- Au2CuGe4 in R-3m, no. 166: HSE enthalpy of formation 0.17 eV atom⁻¹
- Mg2Zr2Sc in I4/mmm, no. 139: optPBE-vdW enthalpy of formation -0.01 eV atom⁻¹
- W3VS6Se2 in P3m1: rVV10 enthalpy of formation -0.82 eV atom⁻¹
- CsCuZnSe2 in Cmme, no. 67: vdW-DF3-opt1 (remark: doubtful: it includes the strain energy of another functional's geometry) enthalpy of formation -0.72 eV atom⁻¹
- GeSSe in Ima2, no. 46: r2SCAN+D3(BJ) enthalpy of formation -0.35 eV atom⁻¹
- Pb3Sn3Se4Te2 in C2/m, no. 12: SOGGA enthalpy of formation -0.41 eV atom⁻¹
- CdHgZnTe3 in P3m1, no. 156: GGA-PBEsol enthalpy of formation -0.29 eV atom⁻¹
- Ti2Ta2Nb2C3 in C2/m: r²SCAN enthalpy of formation -0.70 eV atom⁻¹
- TaSiGe in P3112, no. 151: mBEEF enthalpy of formation -0.28 eV atom⁻¹
- Zn6SSe2Te3 in Aem2, no. 39: MS1 (remark: doubtful: it includes the strain energy of another functional's geometry) enthalpy of formation -0.54 eV atom⁻¹
- Hf3Sn2O10 in R-3m, no. 166: HSE (remark: doubtful: it includes the strain energy of another functional's geometry) enthalpy of formation -2.77 eV atom⁻¹
- W6IrRh in Pm-3, no. 200: r2SCAN+SOC enthalpy of formation 0.05 eV atom⁻¹